Simulation summary

1. ordered Ba0.25Sr0.75F2 in R-3m, -1% (0001) biaxial strain: WC electron band mass 0.49 m_e
2. InGa3Al2N6 in Cm, +0.5% (001) biaxial strain: GGA-PBE mean atomic volume 12.1 Å³/atom